First-principles data

Crystal; Space group; System; Method; Remark; Result
Ni2FeMn; P4/mmm, #123; neutral Mn-on-Fe antisite (Mn_Fe), supercell of 32 atoms; r2SCAN; -; "density of electronic states g(E) within roughly 0.4 eV on either side of the Fermi level 0.641 states/eV per atom; spin polarisation in the vicinity of the Fermi level 6.29 %; total spin magnetic moment of the cell 0.159 μB; largest on-site spin moment 3.700 μB"
NaCsPH; P3m1, #156; -; r²SCAN+D3(BJ); -; formation energy -0.5 eV atom⁻¹
Al3GaIn2P6; Pm, #6; Ge dopant on an In site (Ge_In) (site 2 of 2), on 1 of 4 sublattice sites; HSE06; doubtful; "total spin magnetic moment of the cell 0.000 μB; largest on-site spin moment 0.000 μB"
CoNbB2; Pnma, #62; -; r2SCAN; -; density of electronic states g(E) within roughly 0.4 eV on either side of the Fermi level 0.500 states/eV per atom